Crystal; Space group; Case; Functional; Remark; Result
freestanding anatase-phase (I41/amd) TiO2 nanosheet with (101) faces and 6 cation layers; -; unpassivated; r2SCAN+rVV10; this method missed its lab check; "percentage change from bulk in the separation of cation layers 1 and 2 (labelled from the surface inwards, mean of upper and lower faces) 0.3 %; percentage change from bulk in the separation of cation layers 2 and 3 (labelled from the surface inwards, mean of upper and lower faces) -0.3 %; percentage change from bulk in the separation of cation layers 3 and 4 (labelled from the surface inwards, mean of upper and lower faces) -0.3 %"
InGaZnO4 in a low-density amorphous state at 5.53 g/cm³; -; O atom (neighbours Ga at 1.86 Å (which has 4 O), Zn at 1.93 Å (4 O), In at 2.05 Å (5 O)), defect-free quenched configuration #3; HSE06 ΔSCF on r2SCAN geometries; "not checked against measurements; a learned potential made the glass"; ΔE_B(O 1s) with respect to the pristine-film O average -0.14 eV
bare W(110) vs. amorphous Si3N4, NH2 and NH densities 4.3 and 4.3 nm⁻²; -; "initial uptake of tetrakis(dimethylamido)hafnium after the inhibitor trimethoxy(phenyl)silane (100 Pa; a full layer wherever it stays), 10 Pa precursor partial pressure"; transition-state theory on r2SCAN+rVV10 (no better than guessing on published processes); "this method missed its lab check on sticking probabilities; first steps on ideal surfaces, not a film's selectivity; one patch of a glass that a learned potential made; the slab has a lower form; this approach missed its lab check on selectivity; uptake on W(110) may be too high"; "log10 of the uptake rate ratio of W(110) to Si3N4 at 150 °C -5.2; log10 of the uptake rate ratio of W(110) to Si3N4 at 250 °C -4.6; log10 of the uptake rate ratio of W(110) to Si3N4 at 350 °C -4.0"
beta-Si3N4; P63/m; P on Si's site, charge -1, P relaxed off the site, like an interstitial beside a vacancy, no free-carrier scattering, 1e20 defects/cm³, averaged over directions; HSE06 (partly with r2SCAN force constants) + T-matrix and Boltzmann transport; "the same calculation in r2SCAN missed its lab check on dopants that give free carriers; the defect's scattering is probably a little low; this method makes the pure crystal's conductivity far too high"; "200 K lattice thermal conductivity 169 W/m·K; 400 K lattice thermal conductivity 85.7 W/m·K; 600 K lattice thermal conductivity 58.6 W/m·K"
H-covered Si(110); -; neutral Sn atom on Si's site, 1.25 nm² cell; RPBE//r2SCAN+rVV10; r2SCAN+rVV10 missed its lab check; "segregation energy from the sixth atomic layer to the top atomic layer (negative if favourable) 0.04 eV; segregation energy from the sixth atomic layer to the second atomic layer (negative if favourable) -0.10 eV; segregation energy from the sixth atomic layer to the third atomic layer (negative if favourable) -0.02 eV; segregation energy from the sixth atomic layer to the fourth atomic layer (negative if favourable) -0.01 eV"
amorphous SiO2 with 4.1 Si-CH3 groups/nm²; -; MoCl5 adsorbed, 1.45 nm² surface unit cell; optB88-vdW//r2SCAN+rVV10; "not checked against measurements; one patch of a glass that a learned potential made; the slab may have a lower form"; molecular E_ads, negative for exothermic adsorption -0.71 eV
AlMe3 adsorbed on GaN(0001), with NH2 on three in four of the top Ga atoms and NH3 on the rest; -; molecularly adsorbed at 0.95 per nm²; r2SCAN+rVV10; the slab has an unscreened polarization field; "shortest Al-N bond length between adsorbate and surface 2.09 angstrom; largest change in d(Al–C) from the free to the adsorbed molecule 0.034 angstrom"
the aqueous cleavage of the Si-Ge bond of Si(OSiH3)(GeH3)2-GeH3 (a cluster model of SiGe under its native oxide) by water; -; 3 further explicit waters, in pure water, direct path with no adduct; B3LYP-D4/C-PCM; "this method missed its lab check; ωB97M-V's barriers for Ge and SiGe are far above those from measured etch rates"; ΔG at 25 °C from the lower to the upper of the two points defining the ωB97M-V barrier 104.7 kJ/mol